Simulation summary

tetragonal Ag1 Al1 Ge1 Se4 in I-4, No. 82 / r²SCAN + spin-orbit coupling / σaa/τ at zero doping and T = 900 K: 0.00015 ×10¹⁸ per Ω m s / conductivity-to-relaxation-time ratio (undoped, c direction, 900 K): 0.00018 ×10¹⁸ per Ω m s
In7AlAs8 in F-43m / r²SCAN + spin-orbit coupling (remark: The undoped crystal's own electrons and holes change the coefficient by 10 μV/K or more up to 10¹⁸ per cm³ at 600 K and up to 10¹⁹ at 900 K, and the second set's often at heavier doping and lower temperature too. Those values, of which some even have their sign reversed, hang on the gap, and on giving electrons and holes the same relaxation time. r2SCAN usually makes a gap too narrow. HSE06 gives these bands a gap of 0.63 eV) / relaxation-time-normalized electrical conductivity of the undoped crystal at 300 K: 0.0024 ×10¹⁸ per Ω m s / relaxation-time-normalized electrical conductivity of the undoped crystal at 600 K: 0.14 ×10¹⁸ per Ω m s / relaxation-time-normalized electrical conductivity of the undoped crystal at 900 K: 0.61 ×10¹⁸ per Ω m s
monoclinic Cd1 O3 Zn2 in Cc, No. 9 / r²SCAN + spin-orbit coupling (remark: The undoped crystal's own electrons and holes change the coefficient by 10 μV/K or more up to 10¹⁸ per cm³ at 600 K and up to 10¹⁹ at 900 K, and the second set's often at heavier doping and lower temperature too. Those values, of which some even have their sign reversed, hang on the gap, and on giving electrons and holes the same relaxation time. r2SCAN usually makes a gap too narrow. HSE06 gives these bands a gap of 1.72 eV) / σ/τ (undoped, best-conducting axis, 300 K): 4.9e-05 ×10¹⁸ per Ω m s / σ/τ (undoped, best-conducting axis, 600 K): 0.033 ×10¹⁸ per Ω m s / σ/τ (undoped, best-conducting axis, 900 K): 0.36 ×10¹⁸ per Ω m s / undoped electrical conductivity over relaxation time along the second principal axis at 300 K: 4.7e-05 ×10¹⁸ per Ω m s / undoped electrical conductivity over relaxation time along the second principal axis at 600 K: 0.032 ×10¹⁸ per Ω m s / undoped electrical conductivity over relaxation time along the second principal axis at 900 K: 0.35 ×10¹⁸ per Ω m s
orthorhombic Ca1 Mg1 P1 Sb1 Sr1 in Cmc2_1, No. 36 / r²SCAN + spin-orbit coupling (remark: The undoped crystal's own electrons and holes change the coefficient by 10 μV/K or more up to 10¹⁸ per cm³ at 900 K, and the second set's often at heavier doping and lower temperature too. Those values hang on the gap, and on giving electrons and holes the same relaxation time. r2SCAN usually makes a gap too narrow. HSE06 gives these bands a gap of 1.39 eV) / σaa/τ at zero doping and T = 600 K: 0.00015 ×10¹⁸ per Ω m s / σaa/τ at zero doping and T = 900 K: 0.012 ×10¹⁸ per Ω m s / undoped electrical conductivity over relaxation time along the b axis at 600 K: 2e-05 ×10¹⁸ per Ω m s / undoped electrical conductivity over relaxation time along the b axis at 900 K: 0.0015 ×10¹⁸ per Ω m s / conductivity-to-relaxation-time ratio (undoped, c direction, 600 K): 3e-05 ×10¹⁸ per Ω m s / conductivity-to-relaxation-time ratio (undoped, c direction, 900 K): 0.0023 ×10¹⁸ per Ω m s
orthorhombic As1 Ba1 In1 O1 in Pmc2_1, No. 26 / r²SCAN + spin-orbit coupling (remark: The undoped crystal's own electrons and holes change the coefficient by 10 μV/K or more up to 10¹⁸ per cm³ at 600 K and up to 10¹⁹ at 900 K, and the second set's often at heavier doping and lower temperature too. Those values hang on the gap, and on giving electrons and holes the same relaxation time. r2SCAN usually makes a gap too narrow. HSE06 gives these bands a gap of 1.08 eV) / σaa/τ at zero doping and T = 600 K: 0.014 ×10¹⁸ per Ω m s / σaa/τ at zero doping and T = 900 K: 0.22 ×10¹⁸ per Ω m s / undoped electrical conductivity over relaxation time along the b axis at 600 K: 0.0040 ×10¹⁸ per Ω m s / undoped electrical conductivity over relaxation time along the b axis at 900 K: 0.057 ×10¹⁸ per Ω m s / conductivity-to-relaxation-time ratio (undoped, c direction, 600 K): 0.0099 ×10¹⁸ per Ω m s / conductivity-to-relaxation-time ratio (undoped, c direction, 900 K): 0.15 ×10¹⁸ per Ω m s
AgSn2TeS3 in R-3m / r²SCAN + spin-orbit coupling (remark: The undoped crystal's own electrons and holes change the coefficient by 10 μV/K or more up to 10¹⁹ per cm³ at 300 K, up to 10²⁰ at 600 K and up to 10²¹ at 900 K, and the second set's often at heavier doping and lower temperature too. Those values, of which some even have their sign reversed, hang on the gap, and on giving electrons and holes the same relaxation time. r2SCAN usually makes a gap too narrow. HSE06 gives these bands a gap of 0.49 eV) / σaa/τ at zero doping and T = 300 K: 0.14 ×10¹⁸ per Ω m s / σaa/τ at zero doping and T = 600 K: 1.9 ×10¹⁸ per Ω m s / σaa/τ at zero doping and T = 900 K: 5.8 ×10¹⁸ per Ω m s / conductivity-to-relaxation-time ratio (undoped, c direction, 300 K): 0.41 ×10¹⁸ per Ω m s / conductivity-to-relaxation-time ratio (undoped, c direction, 600 K): 4.1 ×10¹⁸ per Ω m s / conductivity-to-relaxation-time ratio (undoped, c direction, 900 K): 9.8 ×10¹⁸ per Ω m s
SrSnOTe in Pnma / r²SCAN + spin-orbit coupling / σaa/τ at zero doping and T = 600 K: 5.1e-05 ×10¹⁸ per Ω m s / σaa/τ at zero doping and T = 900 K: 0.0053 ×10¹⁸ per Ω m s / undoped electrical conductivity over relaxation time along the b axis at 600 K: 8.9e-05 ×10¹⁸ per Ω m s / undoped electrical conductivity over relaxation time along the b axis at 900 K: 0.0091 ×10¹⁸ per Ω m s / conductivity-to-relaxation-time ratio (undoped, c direction, 600 K): 1.2e-05 ×10¹⁸ per Ω m s / conductivity-to-relaxation-time ratio (undoped, c direction, 900 K): 0.0011 ×10¹⁸ per Ω m s
tetragonal Cd1 Hg2 S4 Zn1 in I-42m, No. 121 / HSE06 + spin-orbit coupling / σaa/τ at zero doping and T = 900 K: 0.0013 ×10¹⁸ per Ω m s / conductivity-to-relaxation-time ratio (undoped, c direction, 900 K): 0.0012 ×10¹⁸ per Ω m s
AgCdInS3 in Cm / r²SCAN + spin-orbit coupling (remark: The undoped crystal's own electrons and holes change the coefficient by 10 μV/K or more up to 10¹⁸ per cm³ at 600 K and up to 10¹⁹ at 900 K, and the second set's often at heavier doping and lower temperature too. Those values, of which some even have their sign reversed, hang on the gap, and on giving electrons and holes the same relaxation time. r2SCAN usually makes a gap too narrow. HSE06 gives these bands a gap of 1.25 eV) / σ/τ (undoped, best-conducting axis, 600 K): 0.024 ×10¹⁸ per Ω m s / σ/τ (undoped, best-conducting axis, 900 K): 0.28 ×10¹⁸ per Ω m s / undoped electrical conductivity over relaxation time along the second principal axis at 600 K: 0.016 ×10¹⁸ per Ω m s / undoped electrical conductivity over relaxation time along the second principal axis at 900 K: 0.18 ×10¹⁸ per Ω m s / σ3/τ (undoped, 600 K): 0.015 ×10¹⁸ per Ω m s / σ3/τ (undoped, 900 K): 0.17 ×10¹⁸ per Ω m s
rhombohedral Nd1 Rb1 Te2 in R-3m, No. 166 / r²SCAN + spin-orbit coupling / relaxation-time-normalized electrical conductivity of the undoped crystal at 900 K: 0.0030 ×10¹⁸ per Ω m s
rhombohedral As4 Ga4 Hg1 S1 in R3m, No. 160 / HSE06 + spin-orbit coupling / σaa/τ at zero doping and T = 600 K: 0.00013 ×10¹⁸ per Ω m s / σaa/τ at zero doping and T = 900 K: 0.0066 ×10¹⁸ per Ω m s / conductivity-to-relaxation-time ratio (undoped, c direction, 600 K): 0.00012 ×10¹⁸ per Ω m s / conductivity-to-relaxation-time ratio (undoped, c direction, 900 K): 0.0062 ×10¹⁸ per Ω m s
monoclinic In6 Se7 in P2_1/m, No. 11 / r²SCAN + spin-orbit coupling (remark: The undoped crystal's own electrons and holes change the coefficient by 10 μV/K or more up to 10¹⁹ per cm³ at 300 K, up to 10¹⁹ at 600 K and up to 10²⁰ at 900 K, and the second set's often at heavier doping and lower temperature too. Those values, of which some even have their sign reversed, hang on the gap, and on giving electrons and holes the same relaxation time. r2SCAN usually makes a gap too narrow. HSE06 gives these bands a gap of 0.30 eV) / σ/τ (undoped, best-conducting axis, 300 K): 0.28 ×10¹⁸ per Ω m s / σ/τ (undoped, best-conducting axis, 600 K): 1.3 ×10¹⁸ per Ω m s / σ/τ (undoped, best-conducting axis, 900 K): 3.1 ×10¹⁸ per Ω m s / undoped electrical conductivity over relaxation time along the second principal axis at 300 K: 0.25 ×10¹⁸ per Ω m s / undoped electrical conductivity over relaxation time along the second principal axis at 600 K: 1.3 ×10¹⁸ per Ω m s / undoped electrical conductivity over relaxation time along the second principal axis at 900 K: 2.8 ×10¹⁸ per Ω m s